Calculated properties

At the RPBE//rev-vdW-DF2 level, the reaction Mo(PhEt)2* → Mo(cyclo[C(CHCH3)CHCHCHCHCH])(PhEt)* + H* on Mo(110) precovered with 9.1 O per nm² (1.75 nm² cell, PhEt: ethylbenzene) shows an ETS − E(separately adsorbed products) of 1.40 eV.